Computed values

GGA-PBE gives a (001)-oriented film of TaAl12 (thickness ≈ 8 Å, Ti substituted for the outermost Al) an electron spin polarization in an energy window around E_F of 19.35 % and a largest atomic spin magnetic moment of 0.476 μB.
PBE+D3(BJ) predicts that a neutral Ti-on-Br antisite in TiBr3 (space group R-3) (32-atom cell) has an electron spin polarization in an energy window around E_F of 69.30 %, a total magnetization of the cell of 9 μB and a largest atomic spin magnetic moment of 1.045 μB.
GGA-PBE gives Fe substituting for Cu (site 4 of 5) in Cu4Zn (space group P-6m2, no. 187) (x_Fe = 12.5%) (remark: doubtful) an electron spin polarization in an energy window around E_F of -24.85 %.
LDA (VWN) gives Cu substituting for Ni in half-Heusler NiMnSb (space group F-43m, no. 216) (x_Cu = 25%) (remark: doubtful: the average over energy may be far from the value at the Fermi level itself, and can even change the other way) an electron spin polarization in an energy window around E_F of 19.85 %.
GGA-PBEsol gives the (110) surface plane of L10 iron platinum (film thickness 11.4 Å) (remark: doubtful) an electron spin polarization in an energy window around E_F of -41.06 %.
LDA gives NiAg (space group P-6m2, no. 187) an electron spin polarization in an energy window around E_F of -58.90 %.
GGA-PBEsol gives Au substituting for Cu in L11 NiCu (space group R-3m) (12.5% Au) (remark: doubtful) an electron spin polarization in an energy window around E_F of -14.01 %, a total magnetization of the cell of 1.126 μB and a largest atomic spin magnetic moment of 0.151 μB.
GGA-PBE gives Cr substituting for Re in ReFe3 (space group P63/mmc, no. 194) (1/6 substitution) an electron spin polarization in an energy window around E_F of -8.33 % and a largest atomic spin magnetic moment of 0.513 μB.